DFT results

MgIn2 in Cm was studied in r²SCAN, where its shortest distance between two atoms equals 3.083 Å.
a Pb2Sn2HgS5(010) slab in Cm (6.2 Å slab) was studied in LDA, where its ionization potential equals 5.0 eV.